Calculated properties

r2SCAN gives tetragonal ordered Sc<sub>0.75</sub>Al<sub>0.25</sub>N(100) surface (I4/mmm) (t<sub>film</sub> = 4.4 Å) an E<sub>vac</sub> − E<sub>CBM</sub> of 2.2 eV.
PBE+D3(BJ) gives trigonal ordered Ga<sub>0.5</sub>Al<sub>0.5</sub>N(11-20) surface (P3m1) (t<sub>film</sub> = 9.4 Å) an E<sub>vac</sub> − E<sub>CBM</sub> of 3.4 eV.
PBE gives trigonal O<sub>7</sub>Tl<sub>4</sub>V<sub>2</sub>(10-10) surface (P-3m1) (t<sub>film</sub> = 5.3 Å) an E<sub>vac</sub> − E<sub>CBM</sub> of 3.2 eV.
PBE gives scheelite GeHfO<sub>4</sub>(101) surface (t<sub>film</sub> = 8.8 Å) an E<sub>vac</sub> − E<sub>CBM</sub> of 2.9 eV.
HSE06 gives a neutral Pb vacancy (VPb) in a sheet of CPbSiTe (36-atom simulation cell) (remark: doubtful: the step to a band edge, which was taken from another method's bands, may not hold here) an E<sub>vac</sub> − E<sub>CBM</sub> of 3.4 eV.
PBE gives B1 OSr(001) surface (t<sub>film</sub> = 15.6 Å) an E<sub>vac</sub> − E<sub>CBM</sub> of 1.1 eV. In experiments on OSr (Fm-3m), the electron affinity is 1 eV.
r2SCAN gives chalcopyrite As<sub>2</sub>SnZn(110) surface (t<sub>film</sub> = 8.3 Å) an E<sub>vac</sub> − E<sub>CBM</sub> of 4.4 eV.
LDA gives orthorhombic ordered Sn<sub>0.25</sub>Ge<sub>0.75</sub>(100) surface (Pmn2<sub>1</sub>) (H-terminated 4.2 Å slab) an E<sub>vac</sub> − E<sub>CBM</sub> of 3.0 eV.